formula & system & method & remark & initial-state O 1s binding-energy shift (relative to its element's mean in the defect-free film) [eV] & initial-state O 1s binding-energy shift (relative to the same atom without the defect) [eV] \\
\hline
a-In-Ga-O (cation ratio In:Ga = 2:1) & O atom (bonded to 3 In and 1 Ga; 3.86 Å from the defect) at an O vacancy (charge 0; the missing O was bonded to 2 In and 1 Ga; nearest metals In at 1.7 Å, Ga at 1.9 Å, In at 2.4 Å, In at 3.4 Å and In at 3.4 Å) & r2SCAN & not checked against measurements; a learned potential made the glass; it may ionize in a larger cell; with the core hole its sign may differ & -0.38 & 0.11 \\